Calculations on Bi3V3N8 in Pm (+2.4% uniaxial strain along [100]) with DFT-PBE yield a volume of 17.7 Å³ per atom.

With DFT (LDA), we obtain for cubic InAg3Li4S4 in P-43m a volume of 18.0 Å³ per atom.

With optB88-vdW, we obtain for trigonal Ta2HfNbCo6Ga2 in P3m1 a volume of 13.4 Å³ per atom.

With DFT-PBEsol, we obtain for Co2GaAl2 in P3m1 a volume of 13.2 Å³ per atom.